Computed values

Task: estimate the DFT-PBEsol result for monoclinic AlAs$_{3}$GaIn$_{2}$P [Cm, monoclinic].
Answer: E$_{mix}$ (ref. In$_{3}$GaPAs$_{3}$ and Al$_{3}$GaPAs$_{3}$, both P3m1) 4.186 meV/atom